DFT results

Compound; System; Theory; Remark; Distance of the departing carbon atom from the attacked silicon atom [Å]; Separation between the Si under attack and the incoming molecule's O [Å]; Separation between the incoming molecule's O and the transferred H [Å]; Internuclear distance r from the migrating H to the leaving-group C [Å]
amorphous SiOCN with 11% H (modelled as Si40O40N18C10H14); reaction Si-C + CH3OH → Si-OCH3 + H-C of one molecule with one Si-C bond, at one 1.86 Å bond picked as typical, with the attacked Si bonded to 2 O, 1 N and 1 C, and the leaving C to 2 H and 2 Si at angles of 109°, 110° and 112° to the bond, with the molecule beside it, before it reacts; r2SCAN+rVV10; the glass is a bond-switching model; 1.86; 4.07; 0.97; 5.93